First-principles data

## Au5 Ge1 Zn4 (P4/mmm, tetragonal)
vdW-DF results
average DOS within approximately ±0.2 eV of the Fermi level: 0.230 states/eV per atom

## GdBi (Fm-3m), (001) surface, 15.7 Å film
r²SCAN results
remark: doubtful
average DOS within approximately ±0.2 eV of the Fermi level: 0.098 states/eV per atom
spin polarisation in the vicinity of the Fermi level: 48.98 %

## PtAuAgZn (P4mm), (110) surface, 4.1 Å film
r2SCAN+SOC results
remark: doubtful
average DOS within approximately ±0.2 eV of the Fermi level: 0.526 states/eV per atom

## (100) Ir3 Mo1 Ti4 surface (I4/mmm, tetragonal), 8.8 Å slab
LDA results
average DOS within approximately ±0.2 eV of the Fermi level: 0.732 states/eV per atom

## Hf1 N3 Y2 (I4/mmm, tetragonal)
HSE results
average DOS within approximately ±0.2 eV of the Fermi level: 0.157 states/eV per atom

## (10-10) Al1 La1 Pt4 Zn2 surface (R-3m, rhombohedral), 4.9 Å slab
HSE results
remark: doubtful
average DOS within approximately ±0.2 eV of the Fermi level: 0.437 states/eV per atom

## Ni3Si4 (C2/m)
AM05 results
average DOS within approximately ±0.2 eV of the Fermi level: 0.333 states/eV per atom

## Pt5Cu2Ga (Pbam), (100) surface, 10.7 Å film
r2SCAN+SOC results
average DOS within approximately ±0.2 eV of the Fermi level: 0.715 states/eV per atom